Computed values

Crystal & Space group & Functional & Mass density [g/cc] & Energy relative to competing phases [meV per atom] & Energy of cohesion [eV/atom] \\
\hline
InKI$_{2}$ & P4/mmm & r2SCAN & 3.90 & 17 & 2.55 \\